Simulation summary

We ran r2SCAN on a neutral In-on-Ga antisite (InGa) (site 2 of 3) in In4Ga3AlSb8 in Pm (32-atom simulation cell) and found that its mean outward relaxation of the nearest neighbours around the defect is 0.117 Å and its maximum atomic displacement in the host lattice is 0.137 Å.

We ran r2SCAN on a neutral F vacancy (site 2 of 3) in PtInF6 in P-1 (32-atom cell) and found that its mean outward relaxation of the nearest neighbours around the defect is -0.396 Å and its maximum atomic displacement in the host lattice is 0.795 Å.

We ran r2SCAN on a neutral Sn-on-Sr antisite (SnSr) in Sr2HfSnO6 in P21/c (40-atom simulation cell) and found that its mean outward relaxation of the nearest neighbours around the defect is 0.086 Å and its maximum atomic displacement in the host lattice is 0.226 Å.

When a neutral Si-on-C antisite (SiC) (site 6 of 7) in Si5C7 in Pmm2 (48-atom simulation cell) is calculated with r2SCAN, the mean outward relaxation of the nearest neighbours around the defect is 0.213 Å and the maximum atomic displacement in the host lattice is 0.247 Å.

When a neutral Te vacancy (site 4 of 4) in Cd3ZnTe4 in Pmc21 (32-atom cell) is calculated with r2SCAN, the mean outward relaxation of the nearest neighbours around the defect is -0.223 Å and the maximum atomic displacement in the host lattice is 1.527 Å.

We ran r2SCAN on a neutral As vacancy in Y4BiAsTe2 in P2/m (32-atom cell) and found that its mean outward relaxation of the nearest neighbours around the defect is 0.131 Å and its maximum atomic displacement in the host lattice is 0.164 Å.

When a neutral Ga-on-Al antisite (GaAl) (next to 2 P and 2 Sb) in Ga3Al2P4Sb in Imm2 (50-atom simulation cell) is calculated with HSE06, the mean outward relaxation of the nearest neighbours around the defect is -0.001 Å and the maximum atomic displacement in the host lattice is 0.013 Å.

We ran r2SCAN on the neutral Se vacancy (VSe) in Cr5Te6Se2 in C2/m (26-atom simulation cell) and found that its mean outward relaxation of the nearest neighbours around the defect is 0.141 Å and its maximum atomic displacement in the host lattice is 0.146 Å.